r2SCAN predicts that BaAu3GaS4 in Pc has an E_form of -0.87 eV atom⁻¹.

r2SCAN gives Ca2MoCu in Pmma a magnetization M of 0.00 μ_B/atom.

HSE06 predicts that LaWO3 in Pnma has a theoretical direct band gap of 1.79 eV, a theoretical density of 9.39 g/cc and an E_compound − E_competing phases of 361 meV/atom.

the RPA on the bulk modulus (on r2SCAN's orbitals) predicts that β1-Cu3Al has a RPA bulk modulus of 137 GPa.